Simulation summary

We ran GGA-PBE on the (100) surface of GaBP2 [P-4m2] (8.8 Å film) and found that its work function is 4.77 eV.
We ran DFT-LDA on a Nb3NiZn(110) slab [I4mm] (film 9.3 angstroms in thickness) and found that its work function is 4.45 eV.
When a rocksalt ZrN(001) slab [Fm-3m] (film 15.9 angstroms in thickness) is calculated with GGA-PBEsol, the work function is 2.34 eV. Measurements on ZrN (Fm-3m) find a work function of 3.9 eV.
When a B1 PbS(110) slab (film 14.6 angstroms in thickness) is calculated with GGA-PBEsol (remark: doubtful), the work function is 4.29 eV. As measured, PbS (Fm-3m) has a work function of 4.8 eV.
We ran GGA-PBEsol on Vac_S⁰ in a sheet of NbS2 (simulation box of 36 atoms) and found that its work function is 5.88 eV.
When a 2D slab of TiOCl [Pmmn] (2-layer) is calculated with r²SCAN+D3(BJ) (remark: doubtful), the work function is 5.14 eV.
When a TaAs(110) slab [I41md] (film 3.6 angstroms in thickness) is calculated with GGA-PBE, the work function is 4.29 eV.
We ran GGA-PBEsol on a Mn2PAs(010) slab [Pmc21] (film 11.8 angstroms in thickness) and found that its work function is 3.78 eV.